DFT results

## M-phase (P21/c) ZrO₂ (100) film with 6 layers of metal ions and vacuum on both sides, exchange of one O for 2 Cl on both faces, 1 per face per 28 Å² cell
r2SCAN+rVV10 results
remark: not checked against measurements; the k-mesh can miss a band edge
depth of the bulk conduction band minimum below the mean vacuum level of the two faces: 4.76 eV

## a free-standing (010) film of 6 cation layers cut from polar orthorhombic (Pca21) Hf0.5Zr0.5O2, polar axis c, Hf and Zr in alternate planes, in-plane lattice relaxed, with areas as cut, bare
r2SCAN+rVV10 results
remark: not checked against measurements; the k-mesh can miss a band edge
depth of the bulk conduction band minimum below the mean vacuum level of the two faces: 3.24 eV

## a free-standing (110) film of 8 cation layers cut from polar orthorhombic (Pca21) HfO2, polar axis c, with 1 × (3 O replaced by 2 N) on each face per 36 Å² cell
r2SCAN+rVV10 results
remark: not checked against measurements; the k-mesh can miss a band edge
depth of the bulk conduction band minimum below the mean vacuum level of the two faces: 1.10 eV

## freestanding AlN thin film with (100) surfaces and 6 cation layers derived from the Fm-3m rocksalt structure, clean surface
one-shot HSE06 on r2SCAN+rVV10 orbitals and geometries results
remark: not checked against measurements; the k-mesh can miss a band edge
depth of the bulk conduction band minimum below the mean vacuum level of the two faces: -0.59 eV

## freestanding anatase (I41/amd) TiO₂ (101) slab with 5 cation layers, clean surface
r2SCAN+rVV10 results
remark: not checked against measurements; the k-mesh can miss a band edge
depth of the bulk conduction band minimum below the mean vacuum level of the two faces: 5.19 eV

## freestanding GaN thin film with (100) surfaces and 9 cation layers derived from the Fm-3m rocksalt structure, clean surface
one-shot HSE06 on r2SCAN+rVV10 orbitals and geometries results
remark: not checked against measurements; the k-mesh can miss a band edge
depth of the bulk conduction band minimum below the mean vacuum level of the two faces: 3.55 eV

## (110) slab in vacuum with 3 cation layers cleaved from bulk α-PbO₂-type SnO₂ (space group Pbcn), Miller indices referred to a 4.7 × 5.7 × 5.2 Å cell, clean surface
one-shot HSE06 on r2SCAN+rVV10 orbitals and geometries results
remark: not checked against measurements; a one-shot gap may be too wide; the k-mesh can miss a band edge
electron affinity χ (two-surface average): 5.54 eV
calculated VBM–CBM gap (counting any surface states): 2.81 eV